## wurtzite AlN [#186], zirconium-calcium pair (Zr_{Al}–Ca_{Al}), charge +1, spin 1/2, about C1 symmetry, nucleus: Al with 4 N at 1.85 to 1.90 Å, 1.9 Å from the atom with the most spin, the lower in isotropic coupling's size of 2 such
HSE06 results
e²qQ/h of ²⁷Al: 5.95 MHz
η_Q: 0.89
Voronoi atomic spin population ρ: -0.004 electrons
N_s↑ − N_s↓ in the atom's PAW sphere: -0.003 electrons
spin-up minus spin-down p occupation in the atom's PAW sphere: -0.006 electrons
d-orbital spin population in the atom's PAW sphere: 0.003 electrons

## corundum (Al2O3), silicon-silicon pair (Si_{Al}–Si_{Al}), charge -1, spin 1/2, about C3 symmetry, nucleus: Al with 6 O at 1.84 to 2.01 Å, 4.37 Å from the atom with the most spin, mean of 3 alike
PBEsol on HSE06 geometries results
remark: this charge is never the stable one
e²qQ/h of ²⁷Al: 2.97 MHz
Voronoi atomic spin population ρ: 0.003 electrons